HLE17 run on Ba3Mg2 in P4/mmm finished: DOS within ~0.2 eV of E_F = 1.160 states/eV per atom
OFR2 run on delta′-NbN in P63/mmc, Ti substituting for Nb, 1 in 18 (remark: doubtful: it includes the strain energy of another functional's geometry) finished: substitution energy = -1.0 eV